{"compound": "La₈Sb₃As₂S₃", "space_group": "C2/m, monoclinic", "system": "uniaxial strain ε = -0.5% along [001]", "method": "HSEsol+SOC", "theoretical band gap [eV]": 0.0}
{"compound": "PtRh₂Lu₃", "space_group": "P4/mmm, tetragonal", "method": "r2SCAN+SOC", "theoretical band gap [eV]": 0.0}
{"compound": "PdPt₄FeAs", "space_group": "P4/mmm, tetragonal", "system": "fixed FePt₄PdP cell", "method": "GGA-PBEsol", "theoretical band gap [eV]": 0.0}
{"compound": "Cu2ZnSiS4", "space_group": "Pc", "system": "-1.5% biaxial strain in the (001) plane", "method": "evGW0@PBEsol", "theoretical band gap [eV]": 2.8, "measured": "unstrained Cu2ZnSiS4 (orthorhombic, wurtzite-derived, Pmn21): band gap = 2.94 eV"}